Simulation summary

| crystal | system | method | Z*(Sc), mean [e] | Z*(Hf), mean [e] | Z*(O), mean [e] |
|---|---|---|---|---|---|
| polar orthorhombic (Pca21) HfO2 with Sc on 6.25% of the cation sites and compensating vacancies on 1.56% of the O sites | (001) film at +1% biaxial strain, one quasi-random Hf30Sc2O63 cell | r2SCAN+rVV10 | 3.90 | 5.17 | -2.59 |